Computed values

At the PBEsol ΔSCF on r2SCAN geometries level, a nearest-neighbor Sr_{Zr}–V_{O} pair in monoclinic zirconium dioxide (charge 0, on the O site with 3 Zr at 2.05 to 2.16 Å, atom: O with 2 Zr at 1.96 to 2.07 Å and 1 Sr at 2.28 Å, 2.3 Å from the defect) (remark: such values missed their lab check) shows a ΔEB(O 1s) relative to the same site in the perfect lattice of -0.56 eV and an O 1s XPS chemical shift vs. the mean of all oxygen sites in the defect-free crystal of -0.78 eV.
At the PBEsol ΔSCF on HSE06 geometries level, an O atom (bonded to 2 Hf at 1.99 to 2.66 Å and 1 Zr at 2.02 Å; 2.9 Å from the defect's centre; 3.1 Å into the orthorhombic Hf0.5Zr0.5O2 from the interface) at an O vacancy (charge 0; 4.5 Å into the orthorhombic Hf0.5Zr0.5O2 from the interface) in a stack of orthorhombic Hf0.5Zr0.5O2(100) on amorphous SiO2 (remark: atoms' shifts narrowly missed their lab check; one small model of the interface; the alloy is an ordered stand-in) shows a defect-induced shift in the O 1s binding energy of the same atom of -0.12 eV, an O 1s binding-energy shift excluding final-state screening, vs. the same atom with no defect of -0.03 eV and a core-hole screening contribution to the O 1s shift with respect to the same atom in the absence of the defect of -0.09 eV.
At the PBEsol ΔSCF on HSE06 geometries level, an O atom (bonded to 3 Al at 1.73 to 1.88 Å; 3.7 Å from the defect's centre; 5.4 Å into the amorphous Al2O3 from the other interface) at an O vacancy (charge 0; 4.4 Å into the amorphous Al2O3 from the interface) in a stack of amorphous Al2O3 on an amorphous SiO2 substrate (remark: atoms' shifts narrowly missed their lab check; one small model of the interface; includes a wider rearrangement of the stack; atoms move off their sites) shows a core-level shift (CLS) of O 1s from its mean binding energy inside the pristine (defect-free) amorphous Al2O3 of -0.36 eV, an initial-state term of the O 1s XPS chemical shift, measured from the mean peak position within the amorphous Al2O3 layer of the model without the defect of -0.36 eV and a final-state shift ΔEFS(O 1s) vs. the mean line inside a-Al2O3 without the defect of 0.00 eV.
According to HSE06 ΔSCF on r2SCAN geometries, an O atom (of a hydroxyl; neighbours Zn at 1.92 Å (which has 3 O), Zn at 1.96 Å (4 O), Zn at 2.38 Å (6 O); H at 0.977 Å; 0.98 Å from the defect) at interstitial H (charge -1; as a hydroxyl; nearest metals Zn at 2.4 Å, Zn at 2.5 Å, Ga at 2.6 Å, Ga at 2.7 Å and Zn at 2.7 Å) in non-crystalline Ga-Zn oxide of metal composition Ga:Zn = 1:1 (remark: a learned potential made the glass; metals trap two of the electrons; includes a lasting rearrangement of the glass; without the cell's charged background, about 0.2 eV higher per unit of positive charge) has an O 1s core-level shift (CLS) from the mean O binding energy in the pristine film of 0.09 eV.
At the HSE06 ΔSCF level, an O atom (bonded to 2 Ga at 1.84 to 1.93 Å and 1 In at 2.16 Å; 1.5 Å from the defect's centre; 6.6 Å into the amorphous InGa3Zn2O8 from the interface) at an O vacancy (charge +2; 6.5 Å into the amorphous InGa3Zn2O8 from the interface) in a stack of amorphous Al2O3 on an amorphous InGa3Zn2O8 substrate (remark: atoms' shifts narrowly missed their lab check; one small model of the interface; includes a wider rearrangement of the stack; atoms move off their sites) shows a defect-induced shift in the O 1s binding energy of the same atom of 0.57 eV.
According to HSE06 ΔSCF on r2SCAN geometries, a nearest-neighbor Ga_{Ge}–H_{i} pair in rutile germania (P4_2/mnm, #136) (charge 0, atom: O with 2 Ge at 1.86 Å and 1 Ga at 1.94 Å, 1.9 Å from the defect) (remark: such values missed their lab check) has a binding-energy shift of the O 1s photoemission peak from its position in the defect-free material of -0.48 eV.
At the HSE06 ΔSCF on r2SCAN+rVV10 geometries level, an O atom (bonded to C and Al; accepting 2 H bonds from O) of intact adsorbed AlMe2(OiPr) on β-Si3N4 (0001) with surface densities of 6.0 nm⁻² for OH and 6.0 nm⁻² for NH (coverage 0.67 per nm²) (remark: not checked against measurements; the surface is metastable, as it has a lower form) shows a BE(O 1s) − BE(O 1s of O bonded to C and Al in AlMe2(OiPr) gas) of -0.09 eV.
At the r2SCAN ΔSCF on HSE06 geometries level, an O atom (bonded to 1 H at 1.00 Å, 1 Zn at 1.97 Å, 1 Ga at 2.02 Å and 1 In at 2.35 Å; bonded to the added H; 1.6 Å into the amorphous In3GaZn2O8 from the interface) at an O vacancy with added H (charge +3; 0.9 Å into the amorphous In3GaZn2O8 from the interface) in a stack of amorphous Al2O3 on amorphous In3GaZn2O8 (remark: atoms' shifts narrowly missed their lab check; one small model of the interface; includes a wider rearrangement of the stack; atoms move off their sites; the passivant doesn't stay bonded at the defect) shows a defect-induced shift in the O 1s binding energy of the same atom of 2.59 eV.
According to HSE06 ΔSCF on r2SCAN geometries, a nearest-neighbor Hf_{Al}–Y_{Al} pair in alpha-aluminum oxide (R-3c, #167) (charge -1, atom: O with 2 Al at 1.80 to 2.02 Å, 1 Hf at 2.05 Å and 1 Y at 2.09 Å, 2.0 Å from the defect) (remark: such values missed their lab check) has a binding-energy shift of the O 1s photoemission peak from its position in the defect-free material of -1.08 eV.
According to HSE06 ΔSCF on r2SCAN geometries, an O atom (neighbours Ga at 1.84 Å (which has 4 O), Ga at 1.86 Å (4 O), In at 2.16 Å (5 O); 3.61 Å from the defect) at an O vacancy (charge +2; the missing O was bonded to 1 In and 2 Ga; nearest metals Ga at 1.8 Å, In at 1.9 Å, Ga at 2.9 Å, Ga at 3.2 Å and In at 3.7 Å) in non-crystalline In-Ga oxide of metal composition In:Ga = 1:1 (remark: not checked against measurements; a learned potential made the glass; without the cell's charged background, about 0.2 eV higher per unit of positive charge) has an O 1s core-level shift (CLS) from the mean O binding energy in the pristine film of 0.57 eV.
At the LAK ΔSCF on r2SCAN geometries level, an O atom (neighbours Zn at 1.86 Å (which has 3 O), Zn at 1.99 Å (4 O), Zn at 2.05 Å (4 O), Zn at 2.08 Å (5 O); 4.0 Å from the defect) at interstitial H (charge -1; as H on metal; nearest metals Zn at 1.6 Å, Zn at 1.7 Å, Zn at 3.1 Å, Zn at 3.5 Å and Ga at 3.5 Å) in non-crystalline Ga-Zn oxide of metal composition Ga:Zn = 1:5 (remark: not checked against measurements; a learned potential made the glass; usually not the lowest form at this charge; includes a lasting rearrangement of the glass; without the cell's charged background, about 0.2 eV higher per unit of positive charge) shows an O 1s core-level shift (CLS) from the mean O binding energy in the pristine film of 0.01 eV.
At the r2SCAN ΔSCF level, an O atom (neighbours In at 2.18 Å (which has 5 O), In at 2.26 Å (5 O), In at 2.31 Å (6 O), In at 2.35 Å (5 O); 2.15 Å from the defect) at an O vacancy (charge +2; the missing O was bonded to 2 In and 1 Zn; nearest metals Zn at 1.9 Å, In at 1.9 Å, In at 2.3 Å, In at 3.1 Å and In at 3.2 Å) in amorphous In-Ga-Zn oxide (In:Ga:Zn = 4:1:1) (remark: not checked against measurements; a learned potential made the glass; without the cell's charged background, about 0.2 eV higher per unit of positive charge) shows an O 1s core-level shift (CLS) from the mean O binding energy in the pristine film of -0.19 eV.